First-principles data

crystal  symmetry  system  theory  D(E) averaged from about 0.2 eV below to about 0.2 eV above E<sub>F</sub> [states/eV per atom]
WIrO<sub>4</sub>  Cmmm  +0.5% (100) biaxial strain  LAK  0.230